When La$_{2}$AuCu (space group Pmn2$_{1}$) is calculated with hybrid DFT (HSE06) (remark: doubtful: it includes the strain energy of another functional's geometry), the formation enthalpy is -0.52 eV per atom.
We ran PET-MAD-S 1.6 (machine-learned potential) on InPS$_{2}$Se$_{2}$ (space group C2) and found that its formation enthalpy is -0.44 eV per atom.
We ran DFT-LDA on Sb$_{2}$AsS$_{2}$ (space group C2/m) (remark: doubtful: it includes the strain energy of another functional's geometry) and found that its formation enthalpy is -0.25 eV per atom.
We ran optB88-vdW on Hf$_{4}$Se$_{7}$Te (space group P3m1) (remark: doubtful: it includes the strain energy of another functional's geometry) and found that its formation enthalpy is -1.34 eV per atom.
When InGa$_{4}$As$_{5}$ (space group I$\bar{4}$m2) is calculated with DFT (PBEsol), the formation enthalpy is -0.28 eV per atom.
When Ni$_{4}$Bi$_{2}$Sb$_{2}$AsP$_{3}$ (space group P1) is calculated with DFT (PBEsol), the formation enthalpy is -0.21 eV per atom.
When Ca$_{3}$InO (space group Pm$\bar{3}$m) is calculated with MACE-MPA-0 (machine-learned potential), the formation enthalpy is -1.48 eV per atom.
We ran DFT (PBEsol) on CoPdP (space group P4/nmm) and found that its formation enthalpy is -0.67 eV per atom.
When ScFe2Pt9 (space group P4/mmm) is calculated with BLYP (remark: not the ground state; doubtful: it includes the strain energy of another functional's geometry), the formation enthalpy is -0.45 eV per atom.
We ran TM on LaAlO$_{3}$ (lanthanum aluminate) (space group C2/c) (remark: doubtful: it includes the strain energy of another functional's geometry) and found that its formation enthalpy is -3.28 eV per atom. Measurements on LaAlO3 (perovskite, R-3c) find a formation enthalpy of -1801.6 kJ/mol (298 K).
We ran PET-OMat-S (machine-learned potential) on Sr$_{4}$Pd$_{8}$InGa$_{3}$ (space group Fmm2) and found that its formation enthalpy is -0.69 eV per atom.
We ran SevenNet-l3i5 (machine-learned potential) on Zr$_{5}$Te$_{4}$ (space group I4/m) and found that its formation enthalpy is -0.86 eV per atom.